We ran transition-state theory on HSE06-D3(BJ)//r2SCAN+rVV10 on the reaction O-Co(C5H5)* + N2H4 → O-Co(NHNH2)* + CpH (co-reactant's ligand exchange; following O-H* + CoCp2 → O-Co(C5H5)* + CpH; the grafted Co is bonded to one O and one OH of the surface) on α-cristobalite SiO2(101) with 4.9 single silanols per nm² (1.63 nm² cell) (remark: r2SCAN+rVV10 missed its lab check on barriers; a lower path may exist; a spin crossing wasn't calculated; its electronic state is in doubt; the reference surface isn't in its lowest form; this method's largest rise lies between other states) and found that its log10 of the gas-surface reaction rate in s⁻¹ per free site at a reactant gas pressure of 1 Torr and 300 °C is -4.3 and its log10 of the gas-surface reaction rate in s⁻¹ per free site at a reactant gas pressure of 1 Torr and 400 °C is -3.6.